Calculated properties

| Formula | Symmetry | Theory | Volume [Å^3/atom] |
|---|---|---|---|
| LaIr3 | R-3m | SCAN | 18.2 |